DFT results

## Rh₅V₃ [Amm2], Vac_{Rh}⁰ (site 1 of 3), 32 atoms per supercell
PBEsol+DMFT results
largest lasting moment of a d shell in the paramagnet: 0.616 μB
largest instantaneous moment of a d shell: 1.982 μB